WMoSe3Te, sheet, -0.75% uniaxial strain along a shortest lattice vector by PBE (remark: doubtful) → electron affinity 3.94 eV
Mo3ReSe8 in Pmm2 by LDA → D(E) averaged from about 0.4 eV below to about 0.4 eV above EF 0.252 states/eV per atom
Li2Sn in Fm-3m, on the lattice of Mg2Sn by LDA (VWN) → D(E) averaged from about 0.2 eV below to about 0.2 eV above EF 0.735 states/eV per atom, ⟨vF⟩ 5.870 10⁵ m/s
Sb2Se3, 2D form by LDA → electron affinity 5.08 eV